MgZn3Se4 (space group I-42m, tetragonal) | r²SCAN | volume per atom: 23.6 Å³ per atom
Be2InSi2N5 (space group P63mc, hexagonal) | r²SCAN | ΔH_f: -0.78 eV per atom
Cu2CdSiTeSe3 (space group Cm, monoclinic) | r²SCAN | compression modulus: 63 GPa
Mn4(SeO3)3(TeO3) (space group Pm), (001) surface | r2SCAN+U | surface energy: 0.31 J m-2
BaIrO5 (space group P-1, triclinic) | r²SCAN | maximum local magnetic moment: 0.25 μB | magnetization: 0.00 T | energy of the lowest non-ferromagnetic order relative to the ferromagnetic state: -30 meV per magnetic atom
perovskite CaTcO3 | HSE | computed bandgap energy: 2.58 eV
Ti3CoC4 (space group Cmmm, orthorhombic), double counting: fixed, bands: pbesol, kelvin: 600 | PBEsol+DMFT at 600 K with a fixed double counting | percentage of magnetic-ion-derived states at the poorer edge of the DMFT gap E_g, reported as 0 if E_g is zero or set by a wide band: 0.00 %
TiH (space group Fm-3m, cubic), (110) facet | r²SCAN | work function φ: 3.23 eV
SrPbHf2O6 (space group Pmn21) | r²SCAN | ΔH_f: -3.20 eV per atom
Zr2Cr4Si5 (space group Ibam, orthorhombic), double counting: fixed, kelvin: 600 | PBEsol+DMFT at 600 K with a fixed double counting | percentage of magnetic-ion-derived states at the poorer edge of the DMFT gap E_g, reported as 0 if E_g is zero or set by a wide band: 0.00 %
SrHgSn (space group P63mc, hexagonal) | r2SCAN+rVV10 | compression modulus: 44 GPa
CuGaMoO5 (space group P-1, triclinic) | r²SCAN | ΔH_f: -1.75 eV per atom
Na2NiO2 (space group I4/mmm, tetragonal) | r2SCAN+U | modulus of rigidity (G): 29 GPa | Young's modulus of elasticity: 73 GPa
La2HfO4 (space group Pnma, orthorhombic) | r²SCAN | net magnetization: 0.00 μB/atom
YScMnNiIr (space group P21/m, monoclinic) | r²SCAN | net magnetization: 0.00 μB/atom
Y4ZrSi (space group Pbcm) | r²SCAN (remark: the magnetic order is undecided) | net magnetization: 0.32 μB/atom
BaLaO2 (space group C2/m, monoclinic) | r²SCAN | ΔH_f: -2.90 eV per atom
Au2SnO4 (space group Pc, monoclinic) | r2SCAN+rVV10 | net magnetization: 0.00 μB/atom
Sn3Se7 (space group P-1, triclinic) | r2SCAN+rVV10 | ΔH_f: -0.39 eV per atom
HfV3Al12 (space group P42/mnm, tetragonal) | r²SCAN | compression modulus: 125 GPa
Lu2NiIn2Sn4 (space group Cmmm) | r²SCAN | compression modulus: 70 GPa
ScFe (space group P6/mmm, hexagonal) | r²SCAN | volume per atom: 18.4 Å³ per atom
Mn2Sc2Se5 (space group C2/c, monoclinic) | r2SCAN+rVV10 | net magnetization: 0.00 μB/atom
Ir2ReO6 (space group P42/mnm, tetragonal) | GGA-PBEsol | modulus of rigidity (G): 94 GPa | Young's modulus of elasticity: 255 GPa